Calculated properties

triclinic In2GaAl2BAs6 (P1, #1), P1 ordering, 60% unlike pairs by PET-OMAD-S+D3(BJ) (machine-learned potential) → Voigt–Reuss–Hill shear modulus 34.92 GPa, Hill Young's modulus EH 89.96 GPa, Γ-point frequency of the computational cell's topmost phonon branch 598.8 cm^-1, energy relative to the Cm ordering with 30% unlike pairs 0.115 meV/atom, Poisson's ratio from the Hill-averaged bulk and shear moduli 0.288, HV (empirical estimate) 5.272 GPa